Computed values

| Formula | Space group | System | Functional | Remark | Result |
|---|---|---|---|---|---|
| atomic H on MeCp-precovered (2.5 nm⁻²) Rh(111) | - | slab area 1.57 × 10⁻¹⁴ cm² per cell | rev-vdW-DF2 | - | shortest bond from adsorbate H to surface Rh 1.82 Å |
| α-quartz SiO2 | - | Li(i)–Zr(Si) complex, charge 0, spin 1/2, about C2 symmetry, nucleus: O with 1 Si at 1.59 Å and 1 Zr at 1.95 Å, 1.95 Å from the atom with the most spin, mean of 2 alike | HSE | - | principal ¹⁷O hyperfine value (smallest in size) 2.14 MHz; principal ¹⁷O hyperfine value (middle in size) 5.26 MHz; principal ¹⁷O hyperfine value (largest in size) 7.46 MHz; core-polarization part of the isotropic ¹⁷O hyperfine coupling -0.60 MHz |
| a-HfO2 between two TiN(001) contacts | - | O atom (bonded to 3 Hf at 2.01 to 2.20 Å; 3.1 Å from the defect's centre; 4.3 Å into the amorphous HfO2 from the electrode's outer plane) at interstitial N (2.2 Å into the amorphous HfO2 from the electrode's outer plane) in a stack | PBEsol ΔSCF on r²SCAN geometries | atoms' shifts narrowly missed their lab check; one small model of the interface; the stack has a lower, rebuilt form; includes a wider rearrangement of the stack; the oxide's binding energies are probably too high | core-level O 1s binding energy (from the Fermi level, calibrated to one measured line) 530.48 eV |
| a shorted capacitor of polar (Pca21) Hf0.5Zr0.5O2 (111) between Pt(111) electrodes | - | 6 cation planes thick, ordered alloy, fcc Pt strained to fit the film, abrupt single-domain model, polarization counted from cubic fluorite, with Ta in place of all the outermost cations and 1/2 O added for each outermost cation at its top interface, polarized toward the top interface, planes counted from the interface that the polarization points away from | r²SCAN+rVV10 | not checked against measurements; an electrode reconstructed | mean cation Bader charge in cation plane 1 2.63 e; mean cation Bader charge in cation plane 2 2.67 e; mean cation Bader charge in cation plane 3 2.67 e; mean cation Bader charge in cation plane 4 2.67 e; mean cation Bader charge in cation plane 5 2.67 e; mean cation Bader charge in cation plane 6 2.86 e |
| atomic H on Al-terminated RuAl(100) with 14.9 Al per nm² preadsorbed | - | slab area 1.07 × 10⁻¹⁴ cm² per cell | rev-vdW-DF2 | the layer is metastable | net Bader charge on the adsorbate -0.68 e; work function change on adsorption 0.17 eV; highest harmonic wavenumber of the adsorbate 1797 cm-1 |
| V_O–H complex near the a-ZrO2/a-Al2O3 interface | - | 5.2 Å into the a-Al2O3 from interface 1 | r²SCAN | one site in one model; a nearby site is lower; a lower state of another sort isn't counted; a lower structure may be missing; the passivant doesn't stay bonded at the defect; not checked against measurements | binding energy (positive if bound) relative to a free H atom (charge +2 before and after) 2.11 eV |
| Al_n cluster (n = 2) adsorbed on a 1T-phase SnS2 monolayer | - | prior to any reaction with the substrate | rev-vdW-DF2 | the same calculation in r2SCAN+rVV10 missed its lab check; rests on an intact structure that is metastable against reacting with the surface | energy of the heaped or upright form less the flat-lying form 0.71 eV |
| Si2H6* on Si-terminated HfSi(210) (cell axes b < c < a) | - | - | detailed balance with unit sticking on optB88-vdW//rev-vdW-DF2 | the same calculation in rev-vdW-DF2 missed its lab check on binding energies; an adsorbate has partly split | log10 of the desorption rate constant in s⁻¹ (200 °C) -2.1; log10 of the desorption rate constant in s⁻¹ (300 °C) 1.3; log10 of the desorption rate constant in s⁻¹ (400 °C) 3.7 |
| amorphous indium-gallium oxide (2:1 In:Ga) | - | O atom (bonded to 2 In and 1 Ga; 2.59 Å from the defect) at an O vacancy with one H 4.3 Å away (charge -1; as H on metal; the missing O was bonded to 2 In and 1 Ga; the metals nearest to the vacant site are In at 1.8 Å, In at 2.0 Å, In at 2.2 Å, In at 2.3 Å and In at 3.8 Å) | HSE06 on r²SCAN geometries | such values missed their lab check; a learned potential made the glass; it may ionize in a larger cell; metals trap two of the electrons, and in HSE06 such forms are almost never as stable as charge +1 | quadrupole coupling C_Q of ¹⁷O 5.29 MHz |
| clean hexagonal La2O3(0001) surface | - | reaction La* + Htfac(g) → La(tfac)* + H* (on O) (tfac = trifluoroacetylacetonate) at a top La atom (originally bonded to 6 O), periodic surface cell, 1.20 nm² in area | RPBE//r²SCAN+rVV10 | not checked against measurements | reaction energy of the ligand's uptake -0.64 eV |
| Ir | Fm-3m, no. 225 | iron replacing iridium at the 60-degree (1/2)⟨110⟩ dislocation, b = 1/2⟨110⟩, ξ ∥ ⟨110⟩, (111) glide plane, defect repeated periodically every 8.1 Å along the line | GGA-PBEsol | - | distance of its best site from the core's centre 1.6 Å |
| Ga vacancy with added H near the interface of Si3N4 on the polar faces of Al0.25Ga0.75N | - | interface 1: metal-face Al0.25Ga0.75N(0001)/Si3N4, 3.2 Å into Al0.25Ga0.75N | TASK | one site in one model; a metastable level in HSE06; the defect moves or rebonds away from this site; includes a wider rearrangement of the stack; the same calculation in HSE06 missed its lab check | transition level above valence band of Al0.25Ga0.75N (+4/+3) 0.30 eV; transition level above valence band of Al0.25Ga0.75N (+3/+2) 0.03 eV |